formula, space group, method, result
triclinic C28H24CoN4O10, "P-1, No. 2", r²SCAN+rVV10, energy above hull (E_hull) 295 meV atom⁻¹; cohesive energy 5.08 eV atom⁻¹; mass density 1.71 g cm⁻³
monoclinic Ca3Cu2In4, "C2/m, No. 12", r2SCAN, CIE L* 84; CIE a* -2; b* coordinate in CIELAB colour space 14; C* 15